DFT results

When Al6GaN3As4 (R3m, No. 160) is calculated with r²SCAN+SOC, the formation energy is -0.5 eV per atom.

When NiAg3 (Pmmm, No. 47) is calculated with DFT-r2SCAN, the formation energy is 0.2 eV per atom.

We ran DFT-PBEsol on TiCr2SiC4 (P3m1, No. 156) and found that its formation energy is 0.2 eV per atom.

We ran r²SCAN+rVV10 on PtTeCl2 (P-1) and found that its formation energy is -0.6 eV per atom.